Computed values

According to r2SCAN meta-GGA, TmAu$_{4}$ [I4/m] has an interband ε2 (0.5 eV) of 12, an interband ε2 (0.75 eV) of 12, an interband ε2 (1 eV) of 19, an interband ε2 (1.25 eV) of 35, an interband ε2 (1.5 eV) of 34 and an interband ε2 (2 eV) of 23. According to r2SCAN meta-GGA, TiSe [P-6m2] has a resistivity times mean free path along worst axis of 99.5 ×10⁻¹⁶ Ω m². According to r2SCAN+rVV10, Tl$_{6}$O$_{2}$Se [P31m] has a mean Bader charge (Tl) of 0.53 e, a mean Bader charge (O) of -1.17 e and a mean Bader charge (Se) of -0.86 e. According to r2SCAN+rVV10, NaGdTe$_{2}$ [R-3m] has an energy of formation of -1.55 eV per atom.